crystal & case & theory & remark & result \\
\hline
anatase TiO2 with 1 In for Ti and 1 interstitial Li in 16 formula units & lowest arrangement found, stress-free, space group P1, the ideal anatase cell's axes a ≤ b, single domain at 0 K and fixed strain & GGA-PBEsol & the same calculation in r2SCAN+rVV10 missed its lab check; functionals give different space groups; seems to include a switch that may be irreversible; the cell is polar, so this may be a frozen ferroelectric's response & large-signal ε_r (E ∥ b, ±1 MV/cm) 90.4; field-induced polarization at 1 MV/cm along the b axis, for the stiffer field polarity 6.05 μC/cm2; dielectric energy density at 1 MV/cm applied in the less easily polarised sense of the b axis 2.83 J/cm³; b-axis polarization induced by a 1 MV/cm field of the softer polarity 9.79 μC/cm2; W_st (1 MV/cm, E ∥ b, softer sense) 2.93 J/cm³ \\
perovskite SrZrO3 with 2 interstitial H and 1 Sr vacancy in 8 formula units & lowest arrangement found, stress-free, space group Pm, pseudocubic axes a ≤ b ≤ c, single domain at 0 K and fixed strain & GGA-PBEsol & not checked against measurements; the cell is polar, so this may be a frozen ferroelectric's response & large-signal ε_r (E ∥ b, ±1 MV/cm) 35.4; ΔP_b from 0 to 1 MV/cm (E ∥ b) 3.05 μC/cm2; dielectric energy density at an applied field of 1 MV/cm in the b direction 1.52 J/cm³ \\
(Nb, N) co-substituted perovskite BaZrO3 (1 Nb on Zr sites and 1 N on O sites per 8 formula units) & lowest-energy config. found, stress = 0, SG P4, pseudocubic a ≤ b ≤ c, single domain, 0 K, const. strain & r²SCAN+rVV10 with PBEsol's Born charges and ε∞ & not checked against measurements & large-signal ε_r (E ∥ b, ±1 MV/cm) 57.1; ΔP_b from 0 to 1 MV/cm (E ∥ b) 4.97 μC/cm2; dielectric energy density at an applied field of 1 MV/cm in the b direction 2.46 J/cm³ \\
perovskite BaZrO3 with 1 Ga for Zr and 1 Nb for Zr in 8 formula units & lowest arrangement found, stress-free, space group C2/m, pseudocubic axes a ≤ b ≤ c, single domain at 0 K and fixed strain & DFT-LDA & not checked against measurements & effective dielectric constant along the c axis over a ±1 MV/cm field range 59.1; polarization change ΔP along c under an applied field of 1 MV/cm 5.15 μC/cm2; energy storage density at 1 MV/cm along c 2.49 J/cm³ \\